PBE predicts that Zn substituting for Cu in ScCu2InO4 (P-3m1) (25% Zn) has an a-axis lattice constant of 3.286 Å, a unit-cell parameter c of 11.79 Å, a ⟨dNN⟩ (dopant site, 2-fold coordination) of 1.990 Å and a volume change per atom of 1.315 %.

PBE predicts that V_P⁰ in wurtzite gallium phosphide (Ga-rich case, periodic cell with 36 atoms) (remark: doubtful: it includes the strain energy of another functional's geometry) has a defect formation enthalpy ΔHf of 2.2 eV.

PBEsol gives Ge_Si⁰ (site 4 of 4) in Ge3Si7 (Imm2) (30-atom simulation cell) an average outward displacement of the defect's nearest neighbors of 0.040 Å and a maximum host-atom displacement Δr_max of 0.041 Å.

r2SCAN gives the body-centered cubic molybdenum(111) surface (thickness t = 7.3 Å) an electronic DOS in a window of about ±0.2 eV centered on the Fermi energy of 0.923 states/eV per atom.

LDA predicts that the InGa2AlSb4(11-20) surface (P3m1) (thickness t = 11.0 Å) has an IP of 4.9 eV.

WC gives the Ta2WRu(110) surface (P4/mmm) (thickness t = 4.5 Å) a computed energy band gap of 0.0 eV.

r2SCAN predicts that Al substituting for Sn in SnGeN2 (Ima2) (1 in 8) has a substitution energy of -1.0 eV.

PW91 gives Cl_N (next to 4 Hf and 2 Ti) in Hf2ZrTiN4 (Pmmm) (site fraction 1/16) an electronic DOS in a window of about ±0.4 eV centered on the Fermi energy of 0.344 states/eV per atom.

PBE gives Cr_Fe in ScFeGe (P31m) (site fraction 1/9) a substitution energy of 0.3 eV.

MACE-MPA-0 (machine-learned potential) predicts that V_Zr⁰ in HfZrN2 (P-6m2) (36-atom cell, μi = μi(pure element)) has a defect formation enthalpy ΔHf of 3.4 eV.

In the lab, Sn (phase not stated) shows a mean surface energy of 0.685 J/m² (at high temperature, zero creep). r2SCAN predicts that the (111) surface of Sn (Fm-3m) (5.6 Å film) has a surface energy σ of 0.2 J m-2.

LDA predicts that a (11-20) film of InGaAlAs3 (about 8 Å thick (on the ordered crystal's own axes), with N for the outermost As) has a mean NN distance of 2.278 Å, a vertical height h between the lowest and highest atoms of 6.401 Å and a separation between a replacement atom and the closest atom in the rest of the thin film of 1.806 Å.

PBEsol predicts that V_Sc⁰ in ScCu3Se3 (R-3) (28-atom cell, μi = μi(pure element)) has a defect formation enthalpy ΔHf of 4.0 eV.

revPBE gives Ga4AlP5 (Imm2) (remark: doubtful: it includes the strain energy of another functional's geometry) a formation energy of -0.5 eV per atom.

PBE+D3(BJ) gives a 2D sheet of SbTaSe4 (Cm) (layer count 1) a formation energy of -0.3 eV per atom.

PBEsol predicts that a neutral Si vacancy (site 3 of 6) in Si2CGe (P3m1) (36-atom cell) has an average outward displacement of the defect's nearest neighbors of 0.071 Å and a maximum host-atom displacement Δr_max of 1.912 Å.

Measurements on the (11-20) surface of Re (P63/mmc) find a work function of 5.08 eV (single crystal, (11-20) face, clean surface, field emission). PBE predicts that the hexagonal close-packed rhenium(11-20) surface (thickness t = 6.9 Å) has a work function φ of 4.6 eV.

PBEsol gives Sr2CN2Cl2 (C2/m) a minimum nearest-neighbour distance of 1.236 Å.

In the lab, NbN (phase not stated) shows a formation enthalpy of -59 kcal/mol, or -1.28 eV/atom (298 K). r2SCAN predicts that δ′-NbN (P63/mmc) has a formation energy of -1.3 eV per atom.

r2SCAN gives a 2D sheet of AlGaTeSe (remark: doubtful) an IP of 5.4 eV.

PBEsol gives HfWO5 (Pm) a formation energy of -2.7 eV per atom.

PBEsol predicts that a neutral W vacancy in WMo3N4 (P-3m1) (32-atom cell, from the pure elements) (remark: doubtful: it includes the strain energy of another functional's geometry) has a defect formation enthalpy ΔHf of -0.1 eV.

PET-OMat-S (machine-learned potential) predicts that MgCd4Se5 (R3m) has a min. optical phonon freq. at Γ (imag. as negative) of 25.10 cm^-1.

LDA gives PbZnSeTe (R3m) a harmonic average of the effective mass of holes over crystal directions of 0.421 m_e.